| formula | space group | system | method | remark | total magnetization of the cell [μB] | largest local spin magnetic moment μ_spin [μB] |
|---|---|---|---|---|---|---|
| trigonal ordered WSe0.25Te1.75 | P3m1, No. 156 | neutral W monovacancy (site 4 of 4), 36-atom cell | rVV10 | doubtful | 0.133 | 0.023 |